{"compound": "interstitial B at the Σ5 (310)[001] symmetric tilt grain boundary in θ-CuAl2", "system": "GB solute coverage = 2.2 atoms nm⁻²", "method": "PBEsol + Landauer transport", "remark": "the same calculation in r2SCAN missed its lab check on pure metals' clean boundaries; may include another fault beside the boundary; may not be converged", "increase in resistance-area product over the clean boundary [fΩ m²]": 0.203, "specific resistance [fΩ m²]": 0.650, "mean electron reflectance [%]": 38.3, "Landauer conductance per unit cross-sectional area [×10¹⁵ S/m²]": 0.5896}
{"compound": "Cu substituting for Co at the Σ3 (112)[1-10] symmetric tilt grain boundary of fluorite CoSi2", "system": "GB solute coverage = 0.96 atoms nm⁻²", "method": "LAK + Landauer transport", "remark": "the same calculation in r2SCAN missed its lab check on pure metals' clean boundaries; may not be converged", "increase in resistance-area product over the clean boundary [fΩ m²]": -0.010, "specific resistance [fΩ m²]": 1.79, "mean electron reflectance [%]": 59.1, "Landauer conductance per unit cross-sectional area [×10¹⁵ S/m²]": 0.3298}
{"compound": "tungsten on the Al sublattice at the Σ3 (111)[1-10] symmetric tilt grain boundary in NiAl with the CsCl structure", "system": "GB solute coverage = 1.76 atoms nm⁻²", "method": "r2SCAN + Landauer transport", "remark": "this method missed its lab check on pure metals' clean boundaries; may not be converged", "increase in resistance-area product over the clean boundary [fΩ m²]": 0.649, "specific resistance [fΩ m²]": 1.35, "mean electron reflectance [%]": 59.3, "Landauer conductance per unit cross-sectional area [×10¹⁵ S/m²]": 0.4398}
{"compound": "Mg in fcc Ir (at the Σ7 (321)[-111] STGB)", "system": "substitutional at Ir site, 1.21 solute atoms/nm²", "method": "PBEsol + Landauer transport", "remark": "the same calculation in r2SCAN missed its lab check on pure metals' clean boundaries; may not be converged", "increase in resistance-area product over the clean boundary [fΩ m²]": 0.035, "specific resistance [fΩ m²]": 0.759, "mean electron reflectance [%]": 60.5, "Landauer conductance per unit cross-sectional area [×10¹⁵ S/m²]": 0.7974}
{"compound": "Zn at the Σ9 (221)[1-10] symmetric tilt grain boundary in fcc Rh", "system": "substituting for Rh, 2.31 solute atoms per nm²", "method": "PBEsol + Landauer transport", "remark": "the same calculation in r2SCAN missed its lab check on pure metals' clean boundaries; may not be converged", "increase in resistance-area product over the clean boundary [fΩ m²]": 0.078, "specific resistance [fΩ m²]": 0.485, "mean electron reflectance [%]": 52.1, "Landauer conductance per unit cross-sectional area [×10¹⁵ S/m²]": 1.075}
{"compound": "N-decorated Σ7 twist boundary on (111) in face-centered cubic Cu", "system": "interstitial segregant, 2.58 atoms/nm² of boundary", "method": "r2SCAN + Landauer transport", "remark": "this method missed its lab check on pure metals' clean boundaries; may not be converged", "increase in resistance-area product over the clean boundary [fΩ m²]": 0.418, "specific resistance [fΩ m²]": 0.522, "mean electron reflectance [%]": 36.8, "Landauer conductance per unit cross-sectional area [×10¹⁵ S/m²]": 0.7045}
{"compound": "H impurity in a Σ13 [001](510) symmetric tilt boundary of BCC W", "system": "interstitial segregant, 3.91 atoms/nm² of boundary", "method": "r2SCAN + Landauer transport", "remark": "this method missed its lab check on pure metals' clean boundaries; may not be converged", "increase in resistance-area product over the clean boundary [fΩ m²]": -0.088, "specific resistance [fΩ m²]": 0.701, "mean electron reflectance [%]": 38.1, "Landauer conductance per unit cross-sectional area [×10¹⁵ S/m²]": 0.5442}
{"compound": "MnP-type NiSi (111) twin boundary with Cu in place of Si", "system": "GB solute coverage = 2.63 atoms nm⁻²", "method": "PBEsol + Landauer transport", "remark": "the same calculation in r2SCAN missed its lab check on pure metals' clean boundaries; the solute hardly binds there; the solute's site lies off the boundary plane; may not be converged", "increase in resistance-area product over the clean boundary [fΩ m²]": 0.13, "specific resistance [fΩ m²]": 1.60, "mean electron reflectance [%]": 49.9, "Landauer conductance per unit cross-sectional area [×10¹⁵ S/m²]": 0.3110}
{"compound": "Mg substituted on the Al site at the Al3Sc (L1₂) Σ11 (113)[1-10] symmetric tilt boundary", "system": "GB solute coverage = 1.81 atoms nm⁻²", "method": "LAK + Landauer transport", "remark": "the same calculation in r2SCAN missed its lab check on pure metals' clean boundaries; may not be converged", "increase in resistance-area product over the clean boundary [fΩ m²]": -0.1, "specific resistance [fΩ m²]": 1.68, "mean electron reflectance [%]": 48.9, "Landauer conductance per unit cross-sectional area [×10¹⁵ S/m²]": 0.2915}
{"compound": "Sc at the bcc Mo Σ5(001) twist boundary", "system": "substitutional at Mo site, 2.01 solute atoms/nm²", "method": "LAK + Landauer transport", "remark": "the same calculation in r2SCAN missed its lab check on pure metals' clean boundaries; may not be converged", "increase in resistance-area product over the clean boundary [fΩ m²]": 0.15, "specific resistance [fΩ m²]": 1.33, "mean electron reflectance [%]": 61.5, "Landauer conductance per unit cross-sectional area [×10¹⁵ S/m²]": 0.4606}
{"compound": "Ru occupying Si sites at the (113) twin plane in C54 TiSi2", "system": "1.4 at./nm² of solute, a < b < c", "method": "PBEsol + Landauer transport", "remark": "the same calculation in r2SCAN missed its lab check on pure metals' clean boundaries; the solute changed the boundary's structure; may not be converged", "increase in resistance-area product over the clean boundary [fΩ m²]": 0.22, "specific resistance [fΩ m²]": 1.88, "mean electron reflectance [%]": 53.0, "Landauer conductance per unit cross-sectional area [×10¹⁵ S/m²]": 0.2820}
{"compound": "magnesium impurity at the Σ5 (210)[001] symmetric tilt boundary in fcc aluminum", "system": "substitutional at Al site, 5.61 solute atoms/nm²", "method": "r2SCAN + Landauer transport", "remark": "this method missed its lab check on pure metals' clean boundaries; may not be converged", "increase in resistance-area product over the clean boundary [fΩ m²]": 0.263, "specific resistance [fΩ m²]": 0.699, "mean electron reflectance [%]": 49.7, "Landauer conductance per unit cross-sectional area [×10¹⁵ S/m²]": 0.7103}